Calculated properties

- tetragonal SnO, pair made of interstitial H and a F dopant on an O site, charge +2, C1 symmetry, local vibrational mode: the 2nd highest of 3, a bend or wag of H across its bond to O: RPBE at r2SCAN's lattice harmonic vibrational frequency (72-site supercell, single k-point) 975 1/cm
- CH3OH adsorbed on the MeCp-precovered Rh(211) surface (1.7 MeCp/nm²), 1.78 nm² cell: rev-vdW-DF2 (remark: this method missed its lab check on clean surfaces; the layer has a lower arrangement that the search missed; the clean surface's cell may differ in width) ΔΔE_ads vs. clean surface (positive = weaker binding) 0.02 eV
- adsorbate-free Si(001)-(2x1), band of the Si-P stretch of PH2 bonded to Si (mixed with the motion of the slab's own bonds; one mode per cell) at the reacting site after the step PH3(g) → PH2* + H* (at the two atoms of one dimer (bare Si and bare Si)), 2.4 nm² cell: rev-vdW-DF2 (remark: not checked against measurements; the product may have lower forms) absolute IR intensity A per cell (E-field perpendicular to the surface) 2.0 km/mol
- one Bi adatom at the A step of Ti(0001), the step with a square microfacet: PBEsol first-neighbour Ti distance at the step foot 2.85 angstrom, magnitude of the Hirshfeld spin moment at the step's foot 0.00 μ_B
- product complex of the gas-phase protolysis Ni(CH2CHCH2)Cp + CH3CH2OH → Ni(CH2CHCH2)(CH3CH2O) + CpH, singlet: ωB97X-D3(BJ) nickel–carbon distance for the bond that the reaction cleaves 2.17 angstrom, Mayer bond order of the reaction's scissile Ni–C bond 0.79, hydrogen–oxygen distance for the bond that the reaction cleaves 4.54 angstrom, Mayer bond order of the reaction's scissile H–O bond 0.00, r(Ni–O) for the bond made in the reaction 1.82 angstrom, Ni–O Mayer BO (bond made in the reaction) 0.72
- bare (111)-oriented aluminum surface, ordered monolayer of the carboxylic acid C8H8O2 (R-COOH → RCOO* + ½ H2, R = benzyl): optB88-vdW on rev-vdW-DF2 geometries (remark: not checked against measurements; a thicker slab binds a little more weakly; a small difference, which magnifies errors) reaction energy per additional molecule as coverage goes from 3.63 to 4.15 nm⁻² (negative if favourable) -1.2 eV, reaction energy per additional molecule as coverage goes from 4.15 to 4.84 nm⁻² (negative if favourable) -2.1 eV
- free-standing (001) slab of polar orthorhombic (Pca21) Hf0.5Zr0.5O2 with 6 cation layers, polar axis c, Hf and Zr in alternate planes, with 4 H2O taken up on each face per 26 Å² cell, faces named by its polarization as cut: r2SCAN on r2SCAN+rVV10 geometries (remark: not checked against measurements; the film left that phase as it relaxed, and what it became depends on the search; some molecules are loosely bound and turn easily; sensitive to the arrangement of H) vacuum level difference between the polar faces (positive minus negative) -1.52 eV
- amorphous Si3N4 terminated with 4.3 F and 4.3 NH per nm², C atom (bonded to 2 H, O and C) of intact adsorbed EtOH, coverage 0.86 per nm²: PBEsol ΔSCF on r2SCAN+rVV10 geometries (remark: not checked against measurements; one small patch, and a learned potential made the glass; the surface is metastable, as it has a lower form) core-level C 1s binding-energy shift relative to C bonded to 2 H, O and C in gaseous EtOH -0.22 eV